Calculated properties

| formula | space group | functional | remark | formation energy from the elements [eV per atom] |
|---|---|---|---|---|
| ordered Zr0.5Ti0.5Ge | Pmma, No. 51 | TPSS | doubtful: it includes the strain energy of another functional's geometry | -0.60 |
| YScAl2N4 | Cm | DFT-PBEsol | doubtful: it includes the strain energy of another functional's geometry | -1.67 |